Calculated properties

[r²SCAN molecular dynamics] 9.7 nm⁻² geminal-silanol α-quartz SiO2(0001) modified by Cl replacement of OH at 9.7 nm⁻², recoil ejection of OSiCl3 from the surface, 1.44 nm² cell, 0 K, one simulation of a 21.11 eV kick along the outward normal to the whole OSiCl3 unit, which is anchored by 1 O-Si bond and whose O sits 2.95 Å below the top atom: upward displacement of the OSiCl3 after 9.9 fs = 0.510 Å, upward displacement of the OSiCl3 after 20.25 fs = 1.00 Å, upward displacement of the OSiCl3 after 32.58 fs = 1.54 Å, upward displacement of the OSiCl3 after 45.79 fs = 2.04 Å, upward displacement of the OSiCl3 after 63.01 fs = 2.52 Å, upward displacement of the OSiCl3 after 82.93 fs = 3.11 Å